HSE06+D3 run on bcc argon finished: density = 1.529 g/cm³, mean distance to the nearest neighbour = 3.834 Å, lattice constant a = 4.427 Å, mean distance from the Ar site to its 8 nearest neighbours = 3.834 Å; vs lab value: Ar (solid, Fm-3m): density 1636 kg/m³, or 1.636 g/cm³ (solid)
r²SCAN run on CdHg3BeTe5 (R3m) finished: density = 6.868 g/cm³, mean distance to the nearest neighbour = 2.723 Å, lattice constant a = 4.522 Å, lattice constant c = 55.76 Å, mean distance from the Be site to its 4 nearest neighbours = 2.624 Å
GGA-PBEsol run on ordered CoPdGe0.5Si0.5 (P4mm) finished: density = 8.890 g/cm³, mean distance to the nearest neighbour = 2.285 Å, lattice constant a = 3.652 Å, lattice constant c = 6.042 Å, mean distance from the Pd site to its 12 nearest neighbours = 2.631 Å
GGA-PBEsol run on LuCl3 (P63/m) finished: density = 4.925 g/cm³, mean distance to the nearest neighbour = 2.640 Å, lattice constant a = 7.755 Å, lattice constant c = 3.642 Å, mean distance from the Lu site to its 9 nearest neighbours = 2.822 Å; vs lab value: LuCl3 (C2/m): density 3.98 g/cm³
r²SCAN run on ZrGeO4 (zirconium germanate) (Cm) finished: density = 4.847 g/cm³, mean distance to the nearest neighbour = 1.858 Å, lattice constant a = 12.37 Å, lattice constant b = 3.801 Å, β of the conventional cell = 107.0 °, mean distance from the Zr site to its first shell of neighbours = 2.076 Å
r²SCAN run on Ag7Ni3 (C2/m) finished: density = 10.18 g/cm³, mean distance to the nearest neighbour = 2.702 Å, lattice constant a = 14.19 Å, lattice constant b = 3.929 Å, lattice constant c = 5.573 Å, β of the conventional cell = 102.2 °
r²SCAN run on Sn2Ge5S7 (R-3m) finished: density = 4.678 g/cm³, mean distance to the nearest neighbour = 2.736 Å, lattice constant a = 3.887 Å, lattice constant c = 67.16 Å, mean distance from the S site to its 6 nearest neighbours = 2.757 Å
r²SCAN run on Y3Ni4Zn2 (C2/m) finished: density = 6.839 g/cm³, mean distance to the nearest neighbour = 2.551 Å, lattice constant a = 8.168 Å, lattice constant b = 4.623 Å, lattice constant c = 8.227 Å, β of the conventional cell = 98.76 °
GGA-PBEsol run on AgAuZnSiTe4 (I-4) finished: density = 6.518 g/cm³, mean distance to the nearest neighbour = 2.612 Å, lattice constant a = 6.089 Å, lattice constant c = 12.49 Å, mean distance from the Au site to its 4 nearest neighbours = 2.689 Å
GGA-PBEsol run on Cu2YMnSe4 (I-42m) finished: density = 5.207 g/cm³, mean distance to the nearest neighbour = 2.445 Å, lattice constant a = 5.818 Å, lattice constant c = 11.06 Å, mean distance from the Y site to its 4 nearest neighbours = 2.731 Å
r²SCAN run on SrCu3O4 (Pm-3n) finished: density = 6.215 g/cm³, mean distance to the nearest neighbour = 2.063 Å, lattice constant a = 5.676 Å, mean distance from the Sr site to its 8 nearest neighbours = 2.458 Å
r²SCAN run on CuMoO4 (copper(II) molybdate) (P2/c) finished: density = 5.729 g/cm³, mean distance to the nearest neighbour = 1.846 Å, lattice constant a = 4.628 Å, lattice constant b = 5.804 Å, lattice constant c = 4.826 Å, β of the conventional cell = 91.87 °
r2SCAN+rVV10 run on CdAt2 (R-3m) finished: density = 7.619 g/cm³, mean distance to the nearest neighbour = 3.085 Å, lattice constant a = 4.353 Å, lattice constant c = 42.42 Å, mean distance from the Cd site to its 6 nearest neighbours = 3.085 Å
r²SCAN run on Ta8Nb2Pt (C2/m) finished: density = 15.58 g/cm³, mean distance to the nearest neighbour = 2.833 Å, lattice constant a = 16.61 Å, lattice constant b = 3.329 Å, lattice constant c = 7.303 Å, β of the conventional cell = 105.2 °
HSE06 run on Tl2VSCl5 (I4mm) finished: density = 4.621 g/cm³, mean distance to the nearest neighbour = 2.522 Å, lattice constant a = 6.889 Å, lattice constant c = 10.13 Å, mean distance from the V site to its 6 nearest neighbours = 2.295 Å
rev-vdW-DF2 run on TaReTe4 (Pmmn) finished: density = 9.413 g/cm³, mean distance to the nearest neighbour = 2.726 Å, lattice constant a = 3.571 Å, lattice constant b = 14.09 Å, lattice constant c = 6.154 Å, mean distance from the Ta site to its 10 nearest neighbours = 3.080 Å